fluorite-type platinum dialuminide in Fm-3m / r²SCAN (remark: not checked against measurements) / Al-s fraction of the projected DOS at the Fermi energy 8 % / Al p-state weight in the summed PDOS at E_F 67 % / Al d contribution to the projected density of states at the Fermi level 1 % / Pt-s fraction of the projected DOS at the Fermi energy 2 % / Pt p-state weight in the summed PDOS at E_F 6 % / Pt d contribution to the projected density of states at the Fermi level 17 %
N_O defect in a-In-Ga-Zn-O with a cation ratio of In:Ga:Zn = 5:1:6, at an O site originally bonded to Zn at 2.02 Å, Zn at 2.03 Å, In at 2.17 Å, In at 2.19 Å / HISS (remark: a learned potential made the glass; not checked against measurements, and a related check on crystals missed; a single hole may be bound too weakly; one site in one model) / effective correlation energy U_eff 0.12 eV
Al(CH3CH(CH2)CH3)Cp adsorbed on Al-terminated Al3Ti(110) / rev-vdW-DF2 (remark: this method missed its lab check; some starts fell apart, so it may be short-lived) / formation energy w.r.t. Al(s) + CH4(g) + H2(g) 7.00 eV
hydrogenated amorphous silicon carbide (a-SiC:H, 42 at.% H, Si40C44H60 cell), one HF molecule, at one cell's bottleneck, centred 1.68 Å from the nearest atom of the undisturbed glass, closest contact H to H 1.30 Å / PBE0-D3(BJ) on r2SCAN+rVV10 geometries (remark: not checked against measurements; the glass is a bond-switching model) / permeation barrier (highest point on the lowest-barrier path through the glass, relative to the free gas) 0.31 eV / activation energy for diffusion, from the most stable site to the top of the easiest path through the glass 0.69 eV
clean W(110) surface, reaction Hf(NEtMe)4 → C12H31HfN4* + H* (by C-H scission; Hf(NEtMe)4 = tetrakis(ethylmethylamido)hafnium) at a full inhibitor layer of 3-hexyne (bound by hexyne → C6H9* + ½ H2; 3.4 per nm²), less one molecule per cell,, 1.48 nm² cell / r2SCAN+rVV10 (remark: not checked against measurements) / apparent barrier (transition state vs. separated reactants) -0.28 eV / activation energy E_a referenced to the adsorbed state 0.72 eV / TS energy on the inhibited surface relative to that on the uninhibited surface, each at its best site 3.13 eV / adsorbed-product state energy with respect to the isolated reactants -1.55 eV
aqueous cleavage of the Si-O bond of SiH(SiH3)2-OH (a cluster model of silicon) by F⁻, 3 further explicit waters, etchant at 1 mol/L, associative path / ωB97M-V/SMD//B3LYP-D4 (remark: this method missed its lab check) / gas-phase electronic term ΔE‡_gas of the Gibbs energy of activation at 25 °C -22.7 kJ mol⁻¹ / continuum solvation component of the Gibbs free energy barrier at 25 °C 47.7 kJ mol⁻¹ / ΔZPE term of the free-energy barrier ΔG‡ at 25 °C -0.1 kJ mol⁻¹ / thermal enthalpy part of the Gibbs energy barrier at 25 °C -4.1 kJ mol⁻¹ / entropic component of the activation free energy (−TΔS, 25 °C) 62.7 kJ mol⁻¹
Ge(100)-(2×1), with one OH and one H on each dimer, and every OH on the same side of the row, N atom (in C9H24HfN3; bonded to 2 C and Hf; one of 3 alike) of the adsorbed product of the step O-H* + Hf(NEtMe)4 → O-Hf(NEtMe)3* + HNEtMe, coverage 0.78 per nm² / r2SCAN+rVV10 (remark: the product may have lower forms) / nitrogen–carbon bond length 1.45 Å / nitrogen–hafnium bond length 2.03 Å / height above the topmost non-hydrogen atom of the adsorbate-free surface 2.1 Å
monoclinic-phase (001) HfO2 on top of a-SiO2, O atom (bonded to 4 Hf at 2.12 to 2.63 Å; 2.6 Å from the defect's centre; 2.6 Å into the monoclinic HfO2 from the interface) at an O vacancy (charge -1; spin moment 1 μB; 1.5 Å into the monoclinic HfO2 from the interface) in a stack / r2SCAN ΔSCF on HSE06 geometries (remark: atoms' shifts narrowly missed their lab check; one small model of the interface; the mean of any spin-split line) / ΔE_B(O 1s) relative to the average inside defect-free monoclinic HfO2 -0.07 eV
α-cristobalite SiO2(101) slab with single (Q3) silanols at a coverage of 4.9 nm⁻², Hf atom (in C2H7HfO3Zn; bonded to 3 O, and to 2 O of the surface) of the adsorbed product of the step Hf-O-H* + ZnEt2 → Hf-O-ZnEt* + C2H6 (earlier: HfCl4 binds at O-H and loses Cl as HCl, then H2O replaces the grafted group's Cl with OH, releasing HCl (three times)), coverage 0.61 per nm² / r2SCAN on r2SCAN+rVV10 geometries (remark: the product may have lower forms) / ground-state q_Bader(Hf) 2.60 e / final-state partial charge on Hf from Bader analysis, including the charge of the core hole 2.76 e / number of electrons gained by the adsorbate on core-hole formation from Bader analysis, which overestimates the charge transfer 0.32
gaseous Ir(dmae), name: (2-dimethylaminoethoxo)iridium / B2GP-PLYP-D3(BJ)//ωB97X-D3(BJ) / ΔE_elec(triplet − singlet) 0.40 eV
MoO2(HBr)(NH) adsorbed on Mo/N-terminated β-Mo2N(001) / RPBE//rev-vdW-DF2 (remark: the same calculation in rev-vdW-DF2 missed its lab check; some starts fell apart, so it may be short-lived) / formation energy with Mo(s), HBr(g), NH3(g), H2O(g) and H2(g) as reference species -1.42 eV
N_O defect in a-In-Ga-Zn-O with a cation ratio of In:Ga:Zn = 5:1:3 / HISS (remark: a learned potential made the glass; not checked against measurements, and a related check on crystals missed) / standard deviation of the (+1/-1) charge transition level over sites 0.32 eV / width (standard deviation) of the distribution over sites of VBM-referenced (+1/-1) transition levels 0.28 eV